amorphous HfO2 with a surface F density of 6.7 nm⁻², reaction F* + Hf(MeCp)2Me(OMe) → OMe* + Hf(MeCp)2MeF (Hf(MeCp)2Me(OMe) = methoxo(methyl)bis(methylcyclopentadienyl)hafnium), 1.19 nm² cell, gas at 10 Pa; transition-state theory on rev-vdW-DF2//r2SCAN+rVV10 (remark: not checked against measurements; one patch of a glass that a learned potential made; the slab has a lower form); Arrhenius activation energy for desorption of the gaseous product at 250 °C: 0.74 eV; log10(k_des/s⁻¹) of the gaseous product at 250 °C: 12.1